Calculations on Rb2Zr3OF12 (R-3m) with DFT-r2SCAN yield a mean on site force constant (Rb) of 43 N/m, a mean on site force constant (Zr) of 424 N/m, a mean on site force constant (O) of 268 N/m and a mean on site force constant (F) of 122 N/m.
Calculations on NdNi2Al3 (P6/mmm) with DFT-r2SCAN yield a mean on site force constant (Nd) of 121 N/m, a mean on site force constant (Ni) of 80 N/m and a mean on site force constant (Al) of 129 N/m.
With DFT-r2SCAN, we obtain for Al10 O16 Zn1 (R3m) a mean on site force constant (Zn) of 215 N/m, a mean on site force constant (Al) of 367 N/m and a mean on site force constant (O) of 299 N/m.
With DFT-r2SCAN, we obtain for Co7 Nb2 (Fmmm) a mean on site force constant (Nb) of 135 N/m and a mean on site force constant (Co) of 153 N/m.
Calculations on Cl1 Cu1 H3 O3 Zn1 (P21/m) with r2SCAN+rVV10 yield a mean on site force constant (Cu) of 234 N/m, a mean on site force constant (Zn) of 138 N/m, a mean on site force constant (O) of 406 N/m, a mean on site force constant (H) of 270 N/m and a mean on site force constant (Cl) of 49 N/m.
Calculations on Cl6 H2 Pt1 (C2/c) with r2SCAN+rVV10 yield a mean on site force constant (Pt) of 414 N/m, a mean on site force constant (H) of 145 N/m and a mean on site force constant (Cl) of 133 N/m.
With DFT-r2SCAN, we obtain for As4 Hf1 Ni3 Pd1 Ti2 (Pm) a mean on site force constant (Hf) of 178 N/m, a mean on site force constant (Ti) of 145 N/m, a mean on site force constant (Ni) of 126 N/m, a mean on site force constant (Pd) of 133 N/m and a mean on site force constant (As) of 190 N/m.
Calculations on Ga1 H1 Rb1 Sb1 (P3m1) with r2SCAN+rVV10 yield a mean on site force constant (Rb) of 34 N/m, a mean on site force constant (Ga) of 147 N/m, a mean on site force constant (Sb) of 117 N/m and a mean on site force constant (H) of 73 N/m.
With DFT-r2SCAN, we obtain for Be1 Cd1 P4 Sn2 (I-4) a mean on site force constant (Be) of 110 N/m, a mean on site force constant (Cd) of 108 N/m, a mean on site force constant (Sn) of 186 N/m and a mean on site force constant (P) of 168 N/m.
Calculations on Cs2UBr6 (Fm-3m) with r2SCAN+U yield a mean on site force constant (Cs) of 13 N/m, a mean on site force constant (U) of 220 N/m and a mean on site force constant (Br) of 50 N/m.
With DFT-r2SCAN, we obtain for orthorhombic Y2Mo3O12 (Pbcn) a mean on site force constant (Y) of 217 N/m, a mean on site force constant (Mo) of 1005 N/m and a mean on site force constant (O) of 260 N/m.
Calculations on gamma-InSe with r2SCAN+rVV10 yield a mean on site force constant (In) of 128 N/m and a mean on site force constant (Se) of 112 N/m.
Calculations on ordered ZnSn0.5Ge0.5N2 (Pmn21) with DFT-r2SCAN yield a mean on site force constant (Zn) of 160 N/m, a mean on site force constant (Sn) of 361 N/m, a mean on site force constant (Ge) of 427 N/m and a mean on site force constant (N) of 277 N/m.
With DFT-r2SCAN, we obtain for Ge1 O5 Sc2 (C2/c) a mean on site force constant (Sc) of 265 N/m, a mean on site force constant (Ge) of 571 N/m and a mean on site force constant (O) of 243 N/m.
With r2SCAN+U, we obtain for Fe1 Mg30 O32 Zn1 (P4/mmm) a mean on site force constant (Mg) of 191 N/m, a mean on site force constant (Zn) of 153 N/m, a mean on site force constant (Fe) of 203 N/m and a mean on site force constant (O) of 197 N/m.
With DFT-r2SCAN, we obtain for O7 Sc1 Si2 Y1 (C2) a mean on site force constant (Y) of 250 N/m, a mean on site force constant (Sc) of 260 N/m, a mean on site force constant (Si) of 720 N/m and a mean on site force constant (O) of 308 N/m.
Calculations on La2TiO5 (Pnma) with DFT-r2SCAN yield a mean on site force constant (La) of 195 N/m, a mean on site force constant (Ti) of 452 N/m and a mean on site force constant (O) of 167 N/m.
Calculations on Ba1 H4 Pt1 (Immm) with DFT-r2SCAN yield a mean on site force constant (Ba) of 65 N/m, a mean on site force constant (Pt) of 366 N/m and a mean on site force constant (H) of 98 N/m.
Calculations on As1 Au1 Ca2 (Fm-3m) with DFT-r2SCAN yield a mean on site force constant (Ca) of 62 N/m, a mean on site force constant (Au) of 29 N/m and a mean on site force constant (As) of 60 N/m.
With DFT-r2SCAN, we obtain for Gd1 O8 Rb1 W2 (C2/c) a mean on site force constant (Rb) of 53 N/m, a mean on site force constant (Gd) of 195 N/m, a mean on site force constant (W) of 817 N/m and a mean on site force constant (O) of 255 N/m.
Calculations on Mn1 O6 Pd2 (P-31m) with r2SCAN+rVV10 yield a mean on site force constant (Mn) of 391 N/m, a mean on site force constant (Pd) of 611 N/m and a mean on site force constant (O) of 246 N/m.
Calculations on Ge1 La1 Sc1 (I4/mmm) with DFT-r2SCAN yield a mean on site force constant (La) of 82 N/m, a mean on site force constant (Sc) of 79 N/m and a mean on site force constant (Ge) of 82 N/m.
Calculations on Ge1 Sc4 Se3 (I4/mmm) with DFT-r2SCAN yield a mean on site force constant (Sc) of 97 N/m, a mean on site force constant (Ge) of 154 N/m and a mean on site force constant (Se) of 123 N/m.
With r2SCAN+rVV10, we obtain for Ba2 S3 Y1 (C2/m) a mean on site force constant (Ba) of 85 N/m, a mean on site force constant (Y) of 94 N/m and a mean on site force constant (S) of 89 N/m.
Calculations on N3 W1 Y1 (C2/c) with DFT-r2SCAN yield a mean on site force constant (Y) of 181 N/m, a mean on site force constant (W) of 814 N/m and a mean on site force constant (N) of 293 N/m.
With r2SCAN+rVV10, we obtain for Mg3In2S6 (R3) a mean on site force constant (Mg) of 116 N/m, a mean on site force constant (In) of 164 N/m and a mean on site force constant (S) of 130 N/m.
Calculations on Ag1 Cr4 In1 Se8 (F-43m) with DFT-r2SCAN yield a mean on site force constant (Ag) of 64 N/m, a mean on site force constant (In) of 132 N/m, a mean on site force constant (Cr) of 163 N/m and a mean on site force constant (Se) of 132 N/m.
With DFT-r2SCAN, we obtain for α-Ta5Si3 (I4/mcm) a mean on site force constant (Ta) of 241 N/m and a mean on site force constant (Si) of 202 N/m.
Calculations on PtGeS4 (C2/m) with r2SCAN+rVV10 yield a mean on site force constant (Pt) of 385 N/m, a mean on site force constant (Ge) of 177 N/m and a mean on site force constant (S) of 162 N/m.
Calculations on double perovskite Sr2CeIrO6 with DFT-r2SCAN yield a mean on site force constant (Sr) of 87 N/m, a mean on site force constant (Ce) of 294 N/m, a mean on site force constant (Ir) of 588 N/m and a mean on site force constant (O) of 150 N/m.
Calculations on Ba4 P4 Sn1 (P42/nmc) with r2SCAN+rVV10 yield a mean on site force constant (Ba) of 60 N/m, a mean on site force constant (Sn) of 185 N/m and a mean on site force constant (P) of 80 N/m.
Calculations on La2 Rh3 Si5 (Ibam) with DFT-r2SCAN yield a mean on site force constant (La) of 139 N/m, a mean on site force constant (Rh) of 155 N/m and a mean on site force constant (Si) of 132 N/m.